At the r2SCAN level, F at the Σ5(001) twist GB in fcc Cu (Cu-site substitution, solute areal density 3.13 nm⁻²) (remark: the solute changed the boundary's structure) shows a shortest F-Cu distance of 2.02 Å, a Bader charge of the F solute of -0.77 e and an expansion normal to the boundary, relative to the clean one of -0.02 Å.